Simulation summary

## α-cristobalite SiO2(101) with 4.9 single silanols per nm², etch step (*O)2(*S)SiF + HF(g) + HF(g) → (*O)2SiF2 + *SH + HF(g) (HF breaking the Si-S back bond, with a second HF as the proton's relay; S in place of one of the site's O neighbours), 1.63 nm² cell
r²SCAN+rVV10 results
vacuum-aligned highest occupied level of the product slab, free of gaseous products: -6.81 eV
E_LUMO of the reacted slab (E_vac = 0, any gas product removed): -1.51 eV
Δμ per cell along the outward normal (final minus initial surface, any gaseous product removed): 0.10 e Å